Calculated properties

WC gives IrPtCu2Al8 (space group P422, tetragonal) a density of states within about 0.4 eV of the Fermi level of 0.376 states/eV per atom.
AM05 gives KNa2Nb3O9 (space group P3m1, trigonal) (remark: doubtful) a hole mass (harmonic mean over directions) of 1.638 m_e.
HSE06@PBE gives the (110) surface of In2Si2O7 (space group C2/m) (10.4 Å film) an electron affinity of 4.53 eV.
PBE gives CoFe (space group Cmmm, orthorhombic) a lattice constant a of 2.829 Å, a lattice constant b of 4.046 Å, a lattice constant c of 4.004 Å, a density of 8.319 g/cm³, a mean distance to the nearest neighbour of 2.451 Å and a shortest distance between two atoms of 2.451 Å. In experiments on CoFe (wairauite, Pm-3m), the density is 8.2 g/cm³.
PBEsol predicts that Ru2CoNi (space group Pmmm, orthorhombic) has a bulk modulus of 290 GPa.
MACE-MPA-0 (machine-learned potential) gives a HfZrSi2(100) slab (space group P21/m, monoclinic) (d_slab = 15.9 Å) a surface energy of 1.90 J/m2.
PBE gives a delta-titanium nitride(110) slab (d_slab = 7.5 Å) a mean distance to the nearest neighbour of 2.027 Å, a distance between the film's outermost nuclei of 5.936 Å and a shortest distance between two atoms of 1.983 Å.
r2SCAN+rVV10 gives a neutral missing Mg atom (VMg) (site 2 of 2) in Mg4CdZnO6 (space group P2/m, monoclinic) (24-atom host supercell) a calculated widest gap near the Fermi level of 2.659 eV and a calculated gap between filled and empty levels of 0.000 eV.
r2SCAN predicts that a N-for-O substitution (NO) (site 2 of 2) in SiO2 (silica) (space group P6322, hexagonal) (1 of 24 replaced) has a substitution energy of 5.68 eV.
MS2 gives a neutral Cu interstitial in Ge5SiN8 (space group Pm) (28-atom cell, from the pure elements) (remark: doubtful: it includes the strain energy of another functional's geometry) a formation energy of 3.55 eV.
r2SCAN predicts that a NiAl5(001) slab (space group P2/m, monoclinic) (d_slab = 13.1 Å) (remark: doubtful: the cells may differ in a second way, such as a distortion that only some of them made, so their differences needn't come from the stated change) has a surface energy of 0.91 J/m2.
PBE+D3 predicts that an AgCuZn2(110) slab (space group P4/mmm, tetragonal) (d_slab = 8.5 Å) has a work function of 4.60 eV.